Ca2CoPt3Ge4 (space group No. 115) / r2SCAN / formation energy from the elements -0.7 eV atom⁻¹
Sr2MgRh4Ga3 (space group No. 115) / r2SCAN / formation energy from the elements -0.7 eV atom⁻¹
Ba4NpS6 (space group R-3c) / r2SCAN+rVV10 / formation energy from the elements -2.3 eV atom⁻¹
ZnSi23 (space group Pm-3n) / r2SCAN / formation energy from the elements 0.1 eV atom⁻¹
Sr3Sn2As4 (space group C2/c) / r2SCAN+rVV10 / formation energy from the elements -0.9 eV atom⁻¹
La3Rh3Ga2 (space group No. 63) / r2SCAN / formation energy from the elements -0.8 eV atom⁻¹
CaLaNi2Si4 (space group No. 38) / r2SCAN / formation energy from the elements -0.7 eV atom⁻¹
Fe3ZnSb8 (space group No. 10) / r2SCAN / formation energy from the elements 0.1 eV atom⁻¹
Co2Rh3 (space group No. 12) / r2SCAN / formation energy from the elements 0.0 eV atom⁻¹
CdB5O7F3 (space group No. 36) / r2SCAN / formation energy from the elements -2.6 eV atom⁻¹
C10H20I8S4 (space group P-1) / r2SCAN+rVV10 / formation energy from the elements -0.1 eV atom⁻¹
AuNbS3 (space group No. 11) / r2SCAN+rVV10 / formation energy from the elements -0.7 eV atom⁻¹
Ca3Pt6Al2 (space group No. 229) / r2SCAN / formation energy from the elements -1.1 eV atom⁻¹
CsAuNpSe3 (space group No. 63) / r2SCAN+rVV10 / formation energy from the elements -1.3 eV atom⁻¹
CoAuAl2 (space group P4/mmm) / r2SCAN / formation energy from the elements -0.4 eV atom⁻¹
MnFeCo4Ga2 (space group No. 166) / r2SCAN / formation energy from the elements -0.2 eV atom⁻¹